{"formula": "θ-CuAl2(001) slab with one C atom substituted at the Cu site 3.5 Å below its Al-terminated surface", "case": "C displaced from the lattice site after relaxation", "xc": "r2SCAN+rVV10 on rescaled rev-vdW-DF2 geometries", "remark": "the same calculation in rev-vdW-DF2 missed its lab check on pure metals", "ΔE_sub for C replacing Cu, with μ(C) = E(CH4, gas) − 2 E(H2, gas) and μ(Cu) = E(solid Cu) per atom [eV]": 3.79}
{"formula": "Ta in place of one Rh atom 2.2 Å below the Rh(111) surface", "xc": "r2SCAN+rVV10 on rescaled rev-vdW-DF2 geometries", "remark": "the same calculation in rev-vdW-DF2 missed its lab check on pure metals; the slab may have a lower magnetic state", "reaction energy ΔE for host + Ta(s) → Ta-substituted host + Rh(s) [eV]": -2.80, "E_seg (vs. equivalent site 4.3 Å deep, negative when this site is preferred) [eV]": -0.62}
{"formula": "I substituting for one Ti atom at a depth of 4.5 Å in Ti(0001)", "xc": "rev-vdW-DF2", "remark": "this method missed its lab check on pure metals; magnetic, but relaxed without spin", "substitutional formation energy E_f (μ_I from gaseous HI minus 1/2 H2, μ_Ti from bulk solid Ti) [eV]": 0.20}
{"formula": "Al on Nb's site in amorphous NbN", "case": "mean over sites", "xc": "PBEsol on r2SCAN geometries", "remark": "not checked against measurements; a learned potential made the glass", "formation energy of the substitutional atom, bulk Al and Nb references [eV]": 1.06}
{"formula": "one Cu atom filling a single Si vacancy in the top atomic layer of the Si-terminated (111) facet of NiSi2", "xc": "BEEF-vdW on rescaled rev-vdW-DF2 geometries", "remark": "the same calculation in rev-vdW-DF2 missed its lab check on pure metals", "reaction energy ΔE for host + Cu(s) → Cu-substituted host + Si(s) [eV]": 0.42, "E_seg (vs. equivalent site 4.6 Å deep, negative when this site is preferred) [eV]": 0.64}
{"formula": "In-doped stepped Ru(10-15) (one dopant atom on the Ru site 2.3 Å below the surface)", "xc": "RPBE on rescaled rev-vdW-DF2 geometries", "remark": "the same calculation in rev-vdW-DF2 missed its lab check on pure metals", "formation energy of substitutional In at the Ru site relative to InH3(g) − 3/2 H2(g) and Ru(s) [eV]": -0.72, "E_seg (vs. equivalent site 3.9 Å deep, negative when this site is preferred) [eV]": 0.01}
{"formula": "Sb substituting for one Si atom at a depth of 4.4 Å in Co/Si-terminated CoSi(100)", "xc": "rev-vdW-DF2", "remark": "this method missed its lab check on pure metals; the clean slab may be magnetic", "formation energy of substitutional Sb at the Si site relative to SbH3(g) − 3/2 H2(g) and Si(s) [eV]": 1.20}
{"formula": "Ag substituting for one Pt atom at a depth of 1.0 Å in Si-terminated PtSi(011)", "case": "c > a > b cell setting, Ag does not stay on the site when relaxed", "xc": "RPBE on rescaled rev-vdW-DF2 geometries", "remark": "the same calculation in rev-vdW-DF2 missed its lab check on pure metals", "reaction energy ΔE for host + Ag(s) → Ag-substituted host + Pt(s) [eV]": 1.74, "E_seg (vs. equivalent site 4.0 Å deep, negative when this site is preferred) [eV]": -0.46}
{"formula": "Ag_Hf substitutional defect in amorphous Hf41Si11N48", "case": "averaged over sites", "xc": "r2SCAN", "remark": "not checked against measurements; a learned potential made the glass", "formation energy of the substitutional atom, bulk Ag and Hf references [eV]": 3.59}
{"formula": "Mo in place of one Ir atom 2.2 Å below the stepped Ir(211) surface", "xc": "BEEF-vdW on rescaled rev-vdW-DF2 geometries", "remark": "the same calculation in rev-vdW-DF2 missed its lab check on pure metals", "reaction energy ΔE for host + Mo(s) → Mo-substituted host + Ir(s) [eV]": -1.34, "E_seg (vs. equivalent site 4.6 Å deep, negative when this site is preferred) [eV]": -0.28}
{"formula": "N in place of one Mo atom 0.1 Å below the Mo/Si-terminated tetragonal MoSi2(110) surface", "case": "N relaxes off the site", "xc": "r2SCAN+rVV10 on rescaled rev-vdW-DF2 geometries", "remark": "the same calculation in rev-vdW-DF2 missed its lab check on pure metals; metastable, as the impurity lies over 1 eV lower away from the site", "formation energy of substitutional N at the Mo site relative to NH3(g) − 3/2 H2(g) and Mo(s) [eV]": 2.44, "E_seg (vs. equivalent site 4.6 Å deep, negative when this site is preferred) [eV]": -3.01}
{"formula": "Ag substituting for one W atom at a depth of 4.6 Å in W(100)", "xc": "r2SCAN+rVV10 on rescaled rev-vdW-DF2 geometries", "remark": "the same calculation in rev-vdW-DF2 missed its lab check on pure metals", "reaction energy ΔE for host + Ag(s) → Ag-substituted host + W(s) [eV]": 2.76}
{"formula": "P in place of one Al atom in the top plane of the Al/Co-terminated CoAl(110) surface", "xc": "r2SCAN+rVV10 on rescaled rev-vdW-DF2 geometries", "remark": "the same calculation in rev-vdW-DF2 missed its lab check on pure metals; the slab may have a lower magnetic state", "formation energy of substitutional P at the Al site relative to PH3(g) − 3/2 H2(g) and Al(s) [eV]": -0.74, "E_seg (vs. equivalent site 4.1 Å deep, negative when this site is preferred) [eV]": -1.27}
{"formula": "one Al atom in Cu(111) (substitutional site, top surface layer)", "xc": "RPBE on rescaled rev-vdW-DF2 geometries", "remark": "the same calculation in rev-vdW-DF2 missed its lab check on pure metals", "reaction energy ΔE for host + Al(s) → Al-substituted host + Cu(s) [eV]": -0.68, "E_seg (vs. equivalent site 4.1 Å deep, negative when this site is preferred) [eV]": 0.02}
{"formula": "Br substituting for one Co atom at a depth of 3.8 Å in Si-terminated CoSi2(111)", "xc": "RPBE on rescaled rev-vdW-DF2 geometries", "remark": "the same calculation in rev-vdW-DF2 missed its lab check on pure metals; the thin clean slab is slightly more stable with its upper planes slid", "substitution energy with Br referenced to HBr(g) − ½ H2(g) and Co to ferromagnetic bulk Co [eV]": 4.41}
{"formula": "substitutional W on one Si site 5.6 Å below the Si-terminated ZrSi2(021) surface", "case": "axes c < a < b, W relaxes off the site", "xc": "BEEF-vdW on rescaled rev-vdW-DF2 geometries", "remark": "the same calculation in rev-vdW-DF2 missed its lab check on pure metals", "reaction energy ΔE for host + W(s) → W-substituted host + Si(s) [eV]": 2.47}
{"formula": "one Ta atom in Mo(100) (substitutional site, top surface layer)", "xc": "rev-vdW-DF2", "remark": "this method missed its lab check on pure metals", "reaction energy ΔE for host + Ta(s) → Ta-substituted host + Mo(s) [eV]": -0.33, "E_seg (vs. equivalent site 4.6 Å deep, negative when this site is preferred) [eV]": -0.01}
{"formula": "Si substituting for one Al atom in the top layer of Al/Ir-terminated IrAl(110)", "xc": "rev-vdW-DF2", "remark": "this method missed its lab check on pure metals", "reaction energy ΔE for host + Si(s) → Si-substituted host + Al(s) [eV]": 0.43, "E_seg (vs. equivalent site 4.4 Å deep, negative when this site is preferred) [eV]": -0.55}
{"formula": "one Sb atom filling a single Si vacancy in the top atomic layer of the Si-terminated (10-12) facet of TaSi2", "xc": "rev-vdW-DF2", "remark": "this method missed its lab check on pure metals", "formation energy of substitutional Sb at the Si site relative to SbH3(g) − 3/2 H2(g) and Si(s) [eV]": -2.00, "E_seg (vs. equivalent site 4.2 Å deep, negative when this site is preferred) [eV]": -2.20}
{"formula": "B in place of one Ti atom 1.3 Å below the Al-terminated Al3Ti(110) surface", "case": "B relaxes off the site", "xc": "rev-vdW-DF2", "remark": "this method missed its lab check on pure metals; metastable, as a structure with a displaced host atom lies lower", "formation energy of substitutional B at the Ti site relative to BH3(g) − 3/2 H2(g) and Ti(s) [eV]": 2.06, "E_seg (vs. equivalent site 4.0 Å deep, negative when this site is preferred) [eV]": 0.02}
{"formula": "Sn substituting for one Nb atom at a depth of 3.3 Å in Si-terminated NbSi2(10-12)", "xc": "BEEF-vdW on rescaled rev-vdW-DF2 geometries", "remark": "the same calculation in rev-vdW-DF2 missed its lab check on pure metals; metastable, as a structure with a displaced host atom lies lower", "substitution energy E_sub (Sn from solid α-Sn, Nb to solid Nb) [eV]": 4.26, "E_seg (vs. equivalent site 4.1 Å deep, negative when this site is preferred) [eV]": -0.46}
{"formula": "F in place of one N atom in the top plane of the N-terminated ε-TaN(10-11) surface", "xc": "rev-vdW-DF2", "remark": "this method missed its lab check on pure metals; metastable, as the impurity lies lower away from the site", "substitution energy (F taken from gaseous HF minus ½ H2, N returned to gaseous NH3 minus 3/2 H2) [eV]": 0.66, "E_seg (vs. equivalent site 4.8 Å deep, negative when this site is preferred) [eV]": -3.03}
{"formula": "Mo in place of one N atom 2.1 Å below the TiN(100) surface", "xc": "r2SCAN+rVV10 on rescaled rev-vdW-DF2 geometries", "remark": "the same calculation in rev-vdW-DF2 missed its lab check on pure metals; metastable, as a structure with a displaced host atom lies over 1 eV lower", "substitution energy (Mo taken from solid Mo, N returned to gaseous NH3 minus 3/2 H2) [eV]": 10.66, "E_seg (vs. equivalent site 4.3 Å deep, negative when this site is preferred) [eV]": 0.25}
{"formula": "Al on Ta's site in amorphous Ta50C25N25", "case": "mean over sites", "xc": "r2SCAN", "remark": "not checked against measurements; a learned potential made the glass", "formation energy of the substitutional atom, bulk Al and Ta references [eV]": 1.02}